| formula | system | method | remark | result |
|---|---|---|---|---|
| a parallel bilayer of GaSe-type AlSe on GaSe in AbbA AbbA stacking | sites lettered from the bottom, anions in capitals, strained to a common lattice | rev-vdW-DF2 | not checked against measurements | electrostatic potential step (vacuum above minus below) 19.4 mV |
| CuAu-I ordered InGaAs2 | substitutional Zn on the Ga site complexed with substitutional Si on the In site, In and Ga in alternate (001) planes (the real alloy is mostly random), charge 0, atom: Si with 4 As at 2.39 to 2.42 Å, part of the defect | r2SCAN ΔSCF | such values missed their lab check; one k-point can split like atoms by about 0.3 eV; the frozen core may make Si's shifts 10 to 20% too large | core-level Si 2p binding-energy shift (relative to Si on Ga's site at charge +1) -0.35 eV; initial-state part of the Si 2p shift (relative to Si on Ga's site at charge +1) -0.34 eV; final-state (screening) part of the Si 2p shift (relative to Si on Ga's site at charge +1) -0.01 eV |
| single Co adatom on the Ta(110) surface alloy with 25 at.% Pd in the outermost layer | - | r2SCAN+rVV10 | functionals disagree on its spin; the added element's arrangement is assumed | distance to the nearest Ta atom (at its lowest site) 2.41 Å; height above the clean surface's outermost atom (at its lowest site) 1.50 Å; Bader charge (at its lowest site) -0.38 e; magnitude of its Hirshfeld spin moment (at its lowest site) 1.80 μB |
| zinc-blende GaSb | substitutional Ag on the Ga site, at the chemical-potential limit giving the lowest formation energy, Δμ(Ag) = 0 eV, Δμ(Ga) = -0.42 eV (elemental references) | r2SCAN+rVV10 with HSE06 band edges | an unsure finite-size correction; not checked against measurements | formation energy with Fermi level at valence band top (charge 0) 1.48 eV; formation energy with Fermi level at valence band top (charge -1) 1.65 eV; formation energy with Fermi level at valence band top (charge -2) 2.01 eV; formation energy with Fermi level in mid gap 1.13 eV |
| hydroxylated β-Ga2O3(010), with 5.8 terminal OH and 5.8 bridging OH per nm² | reaction O-Sn(iPr)(NMe2)2* + H2O → O-Sn(iPr)(NMe2)(OH)* + HNMe2 (co-reactant's ligand exchange; following O-H* + Sn(iPr)(NMe2)3 → O-Sn(iPr)(NMe2)2* + HNMe2; the grafted Sn is bonded to one O and two OH of the surface), 1.37 nm² cell | transition-state theory on rev-vdW-DF2//r2SCAN+rVV10 | r2SCAN+rVV10 missed its lab check on barriers; a barrierless path may exist; a higher saddle may lie on the way; the barrier may be largely the molecule's release from another site; the products lie above the transition state; the reference surface relaxed to a lower form | log10 of the rate constant of crossing the barrier in s⁻¹ (from the adsorbed state, 300 °C) 7.6; log10 of the rate constant of crossing the barrier in s⁻¹ (from the adsorbed state, 400 °C) 8.3 |
| Mn_1 on clean InAs(110) | - | HSE06//r2SCAN+rVV10 | the same calculation in r2SCAN+rVV10 missed its lab check on barriers; the adatom is metastable, as it's lower once it enters or rearranges the surface; it may sink or react before it hops | hopping diffusion barrier in the easiest direction 0.434 eV; hopping diffusion barrier in the second easiest direction 1.002 eV |
| theta-Al2O3 | substitutional F on the O site, oxygen site having 3 aluminum neighbours, mean distance 1.79 Å, excess of spin-up over spin-down worth 0 μB at charge +1 and 1 μB at charge 0, charge +1 relaxed to a metastable form | HISS | one charge is never the lowest (negative U); this method missed its lab check | transition level above valence band (+1/0) 6.76 eV; transition level below conduction band (+1/0) 1.08 eV |
| β-SiC | substitutional Ag on the Si site, total magnetization (μB): 2 for q = +1, 3 for q = 0 | HISS | - | mass-weighted displacement ΔQ between the charge states (+1/0) 0.65 amu^½ Å; largest displacement of an atom between the charge states (+1/0) 0.04 Å |